DFT results

Crystal; Symmetry; Case; Theory; DOS near EF (about ±0.2 eV) [states/eV per atom]; Energy difference ΔE with respect to the unstrained lattice [meV atom⁻¹]; Average in-plane stress (tensile positive) [GPa]
PdAg5; Cmmm; +0.8% biaxial strain in the (100) plane; DFT-PBEsol; 0.275; 0.657; 0.839